Calculations on a surface Ti atom (bonded to 5 N, and to C of the adsorbate; 0.1 Å below the adsorbate-free surface's top heavy atom; one of 2 alike) beside the adsorbed product of the step RuCp2 → Ru(C5H5)* + C5H5* on bare TiN(100) (coverage 0.86 per nm²) with r2SCAN+rVV10 (remark: the product may have lower forms) yield a min. Ti-N bond distance of 2.05 Å, a Ti-N bond length (max) of 2.13 Å and a r(Ti_surf–C_ads) of 2.69 Å.